Compound  System  Functional  Remark  Result
H-Si(100) surface (2×1, 1 H on each dimer atom)  etch step (*Si)2(*SiH)CH + H(g) → (*Si)(*SiH)CH2 + *Si• (H• breaking the C-Si back bond, from the C side; C in place of the reacting Si atom), 1.18 nm² cell  r2SCAN+rVV10  its k-points omit Γ, so the gap may be too wide  highest occupied level of the slab (before the step, relative to vacuum) -5.20 eV; lowest unoccupied level of the slab (before the step, relative to vacuum) -3.56 eV; highest occupied level of the slab (after the step, with any gaseous product gone, relative to vacuum) -4.66 eV; lowest unoccupied level of the slab (after the step, with any gaseous product gone, relative to vacuum) -3.73 eV
α-cristobalite SiO2(101) with 4.9 single silanols per nm²  etch step (*O)2(*S)SiF + H(g) → (*O)2SiHF + *S• (H• breaking the Si-S back bond, from the Si side; S in place of one of the site's O neighbours), 1.63 nm² cell  r2SCAN+rVV10  -  highest occupied level of the slab (before the step, relative to vacuum) -7.26 eV; lowest unoccupied level of the slab (before the step, relative to vacuum) -1.59 eV; change in the cell's outward dipole (at the transition state, from the surface before the step) 0.03 e Å